detachment of OH from surface-bound Ru(OH), with both OH and Ru staying adsorbed, on Ru(0001) by RPBE//rev-vdW-DF2 → Ea from the adsorbed reactant 1.02 eV
the reaction cyclo[C(CHCH3)CHCH(O)CHCHCH]* → cyclo[C(CHCH2)CHCH(O)CHCHCH]* + H* on Mo(111) by optB88-vdW//rev-vdW-DF2 (remark: the same calculation in rev-vdW-DF2 missed its lab check) → Ea from the adsorbed reactant 0.45 eV
dissociation of MoOCl4* into MoOCl3* and Cl* on Si-terminated hexagonal MoSi2(10-11) by r2SCAN+rVV10//rev-vdW-DF2 (remark: the same calculation in rev-vdW-DF2 missed its lab check; it probably has a faster way to split) → Ea from the adsorbed reactant 0.17 eV, ETS relative to the gas-phase reactant -3.66 eV
H transfer to the surface, SiHOC(CF3)(CHC(CF3)(O))* → SiOC(CF3)(CHC(CF3)(O))* + H*, on Ir(211) by RPBE//rev-vdW-DF2 (remark: the saddle has no imaginary mode on a rigid slab; the saddle is mainly another motion than the bond's breaking) → Ea from the adsorbed reactant 0.00 eV
breakup of surface-bound RhCl(PF3) into adsorbed RhCl and PF3 fragments on the (111) face of rhodium already carrying 4.0 CO per square nanometer, 1.01 nm² cell by optB88-vdW//rev-vdW-DF2 (remark: the same calculation in rev-vdW-DF2 missed its lab check on clean surfaces' barriers) → Ea from the adsorbed reactant 0.55 eV, reverse activation barrier from the separately adsorbed products 0.59 eV, ΔΔE_TS (covered − clean, each vs. gas phase) 0.19 eV
formation of TiI2* and an adsorbed iodine atom from TiI3* on silicon-terminated C49-type TiSi2(021) (Miller indices for a < c < b) by optB88-vdW//rev-vdW-DF2 (remark: the same calculation in rev-vdW-DF2 missed its lab check) → Ea from the adsorbed reactant 0.24 eV